{"formula": "lanthanum molybdenum nitride La2MoN4", "sg": "P2_1/c", "case": "(001) surface, LaN termination above N, from the bulk band edges", "xc": "r²SCAN", "ionization energy [eV]": 3.54}
{"formula": "GeS2", "sg": "I-42d", "case": "phosphorus on the sulfur site", "xc": "HSE06", "charge-state transition level (3+/1+) referenced to the VBM [eV]": 0.41, "charge-state transition level (3+/1+) under the CBM [eV]": 3.29, "charge-state transition level (1+/0) referenced to the VBM [eV]": 0.78, "charge-state transition level (1+/0) under the CBM [eV]": 2.92, "charge-state transition level (0/1-) referenced to the VBM [eV]": 1.92, "charge-state transition level (0/1-) under the CBM [eV]": 1.78}
{"formula": "tungstenite (WS2)", "sg": "P6_3/mmc", "case": "defect pair of a sulfur vacancy and a sulfur vacancy", "xc": "HSE06", "remark": "v_S–v_S(-2) has its parts in two layers", "pair binding energy (> 0 is attractive) for V_S^1- + V_S^1- → (V_S-V_S)^2- [eV]": -0.06}
{"formula": "Sr2SiTe2S2 (001)", "sg": "P2_1/m", "case": "Sr termination above Te and 2 S", "xc": "r2SCAN+rVV10", "displacement of surface strontium atoms away from the middle of the slab [angstrom]": -0.39}
{"formula": "anatase TiO2", "case": "defect pair of a titanium vacancy and niobium on the titanium site", "xc": "r²SCAN", "remark": "the host may rearrange around Nb_Ti–v_Ti(0)", "metastable charge-state transition level (0/1-) referenced to the VBM [eV]": 1.10}
{"formula": "Al2SbAs", "sg": "P-4m2", "case": "O on As's site", "xc": "r2SCAN+rVV10 with HSE06 band edges", "remark": "further charges may be stable", "0–0 transition energy for electron capture starting from charge state 0 [eV]": 0.73, "reorganisation energy λ for electron capture by a centre of charge 0 [eV]": 0.66, "average phonon energy ⟨ħω⟩ for electron trapping at a defect of charge 0 [meV]": 17, "lower bound on the Huang–Rhys factor S for electron capture in charge state 0": 38.8, "classical barrier height E_b for radiationless electron capture at defect charge 0 [eV]": 0.00}
{"formula": "BaPr2MnS5", "sg": "I4/mcm", "case": "(001) surface, ending in half a plane of BaMn over 2 S", "xc": "r²SCAN", "remark": "4f moments left out", "magnetic moment within the atomic spheres of the uppermost Mn atoms [μB]": 3.97}
{"formula": "In2SiS3 (100)", "sg": "P-1", "case": "In termination above S", "xc": "r2SCAN+rVV10", "mean of the two principal surface stresses (tension positive) [N/m]": 0.3}